First-principles data

At the ωB97M-V//r2SCAN+rVV10 level, atomic O adsorbed on fluorinated anatase TiO2(001), with 4.7 terminal F per nm² (at an adsorbate coverage of 0.78 per square nanometre) (remark: not checked against measurements; the real surface's reconstruction is left out) shows an adsorption energy (negative if bound) of -1.82 eV and an adsorption energy referenced to half a gas-phase O2 molecule of 0.86 eV.
At the HSE06-D3//r2SCAN+rVV10 level, MoO2Cl2 on bare h-La2O3(0001) (molecular adsorbate, areal density 0.83 nm⁻²) (remark: not checked against measurements) shows an adsorption energy (negative if bound) of -2.84 eV.
According to RPBE-D3//r2SCAN+rVV10, acetone adsorbed on 4H-SiC(0001), with one OH on each top Si atom (molecular adsorbate, areal density 1.02 nm⁻²) (remark: not checked against measurements; an idealized termination) has an adsorption energy (negative if bound) of -0.32 eV.
According to rev-vdW-DF2, SiH(NMe2)3 adsorbed on TiN(111), with a full layer of NH in the places of the next N (molecular adsorbate, areal density 1.08 nm⁻²) (remark: not checked against measurements; an idealized termination) has an adsorption energy (negative if bound) of -0.59 eV.
According to rev-vdW-DF2//r2SCAN+rVV10, CO adsorbed on fluorinated bixbyite In2O3(111), with 3.4 bridging F per nm² (coverage 0.56 per nm², intact) (remark: not checked against measurements; a bond of the surface opens) has an adsorption energy (negative if bound) of -0.26 eV.
According to RPBE, N2H4 on a (2×2)-O overlayer at fcc hollows on Ir(111), θ_O = 1/4 ML (molecular adsorbate, areal density 0.98 nm⁻²) (remark: not checked against measurements) has an adsorption energy (negative if bound) of -1.04 eV.
At the r2SCAN+rVV10 level, adsorbed C2H4 on amorphous HfO2 at an OH coverage of 6.7 groups per nm² (molecular adsorbate, areal density 0.84 nm⁻²) (remark: not checked against measurements; one small patch, and a learned potential made the glass) shows an adsorption energy (negative if bound) of -0.50 eV.
At the HSE06-D3//r2SCAN+rVV10 level, AlMe2Cl adsorbed on β-Si3N4(0001) with 6.0 NH2 and 6.0 NH per nm² (molecular adsorbate, areal density 0.67 nm⁻²) (remark: not checked against measurements; counts from the monomer, though the vapour can be largely dimers) shows an adsorption energy (negative if bound) of -1.90 eV.
At the optB88-vdW//rev-vdW-DF2 level, HCHO adsorbed on Si-terminated t-MoSi2(112) (remark: the same calculation in rev-vdW-DF2 missed its lab check) shows an adsorption energy E_ads (negative = bound) of -1.82 eV and a formation energy referenced to gas-phase CH4, H2O and H2 of 0.44 eV.
According to r2SCAN+rVV10, AlMe2Cl adsorbed on fluorinated monoclinic ZrO2(-111), with 18.0 F per nm² (molecular adsorbate, areal density 0.75 nm⁻²) (remark: not checked against measurements; counts from the monomer, though the vapour can be largely dimers; the surface is metastable, as it has a lower form; at best metastable, as a reacted form is lower in r2SCAN+rVV10; a bond of the surface opens) has an adsorption energy (negative if bound) of -1.45 eV.
According to optB88-vdW//rev-vdW-DF2, the BH2OC(CH3)(CHC(CH3)(O)) adsorbate on Rh(211) (remark: the same calculation in rev-vdW-DF2 missed its lab check; some starts fell apart, so it may be short-lived) has an adsorption energy E_ads (negative = bound) of -2.43 eV and a formation energy (gas-phase reference states: BH3, H2O, CH4, H2) of 1.04 eV.
At the RPBE level, B2H6 adsorbed on Ru(0001)-(2×2)-O with 0.25 ML O in hcp hollows (molecular adsorbate, areal density 0.99 nm⁻²) (remark: not checked against measurements; at best metastable, as a reacted form is lower in r2SCAN+rVV10) shows an adsorption energy (negative if bound) of -0.08 eV.
According to rev-vdW-DF2//r2SCAN+rVV10, toluene adsorbed on hydroxylated α-Al2O3(0001), with 15.3 bridging OH per nm² (coverage 0.73 per nm², intact) (remark: not checked against measurements) has an adsorption energy (negative if bound) of -0.55 eV.
According to rev-vdW-DF2, BF3 adsorbed on bare Ta(110) (coverage 0.81 per nm², intact) (remark: the same calculation in r2SCAN+rVV10 missed its lab check) has an adsorption energy (negative if bound) of -0.75 eV.
According to HSE06-D3//r2SCAN+rVV10, atomic F adsorbed on Si(100)-(2×1), with one H on each dimer atom (at an adsorbate coverage of 0.85 per square nanometre) (remark: not checked against measurements; a bond of the surface opens) has an adsorption energy (negative if bound) of -3.57 eV and an adsorption energy referenced to half a gas-phase F2 molecule of -2.80 eV.
At the RPBE-D3//r2SCAN+rVV10 level, CHF3 on hydroxylated bixbyite Y2O3(111) with 3.1 bridging OH per nm² (molecular adsorbate, areal density 0.52 nm⁻²) (remark: not checked against measurements) shows an adsorption energy (negative if bound) of -0.41 eV.
At the rev-vdW-DF2 level, HI adsorbed on Si-terminated ZrSi2(021) (axes c < a < b) (remark: this method missed its lab check) shows an adsorption energy E_ads (negative = bound) of -0.49 eV.
At the HSE06-D3//r2SCAN+rVV10 level, NH2 on the siloxane-terminated α-quartz SiO2(0001) surface (molecular adsorbate, areal density 0.70 nm⁻²) (remark: not checked against measurements) shows an adsorption energy (negative if bound) of -0.16 eV.
According to rev-vdW-DF2//r2SCAN+rVV10, Al(CH3)2Cl/InP(110) (clean surface) (molecular adsorbate, areal density 0.68 nm⁻²) (remark: the same calculation in r2SCAN+rVV10 missed its lab check; counts from the monomer, though the vapour can be largely dimers) has an adsorption energy (negative if bound) of -1.61 eV.
At the rev-vdW-DF2//r2SCAN+rVV10 level, HCl adsorbed on AlN(10-10), with one F on each top Al and one H on each top N (molecular adsorbate, areal density 1.08 nm⁻²) (remark: not checked against measurements) shows an adsorption energy (negative if bound) of -0.37 eV.
At the RPBE//rev-vdW-DF2 level, CuI adsorbed on Al-terminated θ-CuAl2(001) precovered with 10.9 Al per nm² (lateral cell area: 1.46 nm²) (remark: the same calculation in rev-vdW-DF2 missed its lab check on clean surfaces; an adsorbed state may be short-lived; it may split as it lands) shows an adsorption energy E_ads (negative = bound) of -2.98 eV and a ΔΔE_ads vs. clean surface (positive = weaker binding) of -0.43 eV.
At the RPBE//rev-vdW-DF2 level, CH3C(O)CHCCH2 on the Si-terminated IrSi(011) surface (axes b < a < c) (remark: the same calculation in rev-vdW-DF2 missed its lab check) shows an adsorption energy E_ads (negative = bound) of -1.54 eV and a formation energy referenced to gas-phase CH4, H2O and H2 of 6.22 eV.
At the RPBE//rev-vdW-DF2 level, Al(CH3CH(CH2)CH3)2(CH3) adsorbed on Al-terminated Al3Ti(110) (remark: the same calculation in rev-vdW-DF2 missed its lab check; some starts fell apart, so it may be short-lived) shows an adsorption energy E_ads (negative = bound) of 0.36 eV and an E_f [reference phases: Al(s), CH4(g), H2(g)] of 7.48 eV.
According to rev-vdW-DF2//r2SCAN+rVV10, CHF3 adsorbed on Si0.5Ge0.5(100)-(2×1), with one Cl on each dimer atom (coverage 0.82 per nm², intact) (remark: not checked against measurements; one random arrangement of the alloy) has an adsorption energy (negative if bound) of -0.15 eV.